Calculated properties

[DFT-r2SCAN] GaZr2 [No. 140]: energy below which phonons contribute half of the electrical resistivity at 77 K = 14 meV
[r²SCAN+SOC] HfS2 [No. 227] (remark: The undoped crystal's own electrons and holes change the coefficient by 10 μV/K or more up to 10¹⁸ per cm³ at 900 K, and the second set's often at heavier doping and lower temperature too. Those values hang on the gap, and on giving electrons and holes the same relaxation time. r2SCAN usually makes a gap too narrow. HSE06 gives these bands a gap of 1.37 eV): 600 K thermoelectric power (TEP) without doping = -378 μV K⁻¹, 900 K thermoelectric power (TEP) without doping = -259 μV K⁻¹
[DFT-r2SCAN] AgZn2GaO4 [I-42m]: ordinary index of refraction no (E ⊥ c) = 2.230, refractive index for light polarized along the c axis = 2.200
[DFT-r2SCAN] GaOZr3 [No. 63]: vib. free energy (50 K) = 39 meV/atom, vib. free energy (100 K) = 37 meV/atom, vib. free energy (200 K) = 23 meV/atom, vib. free energy (298 K) = -2 meV/atom, vib. free energy (600 K) = -118 meV/atom, vib. free energy (1000 K) = -331 meV/atom
[HSE06+SOC] Al2OSi [No. 122], free holes: peak thermoelectric power factor per relaxation time at 300 K = 7.5 ×10¹⁰ W/(m K² s), peak thermoelectric power factor per relaxation time at 600 K = 24 ×10¹⁰ W/(m K² s), peak thermoelectric power factor per relaxation time at 900 K = 43 ×10¹⁰ W/(m K² s)
[r²SCAN+rVV10 and r²SCAN] As2MgSr2 [No. 36]: ⟨ħω_LO⟩ = 26 meV
[DFT-r2SCAN] Ti5Ge4 [Pnma], Ge 3d core level, reference: germanium, in space group 227: binding energy EB (EF = 0) = 28.33 eV, core-level shift (CLS) = -1.03 eV, initial-state CLS = -0.77 eV, final-state relaxation component of ΔBE = -0.26 eV
[DFT-r2SCAN] O6Pb4Ti [No. 9]: Raman shift Δν̃ of the most intense peak = 112 cm^-1, percentage of the total Raman spectral area in the strongest line = 16, Raman efficiency dS/dΩ of the most intense line = 400 ×10⁻⁹ per cm per sr, Raman scattering efficiency integrated over the whole spectrum = 2400 ×10⁻⁹ per cm per sr, average electronic dielectric constant = 5.09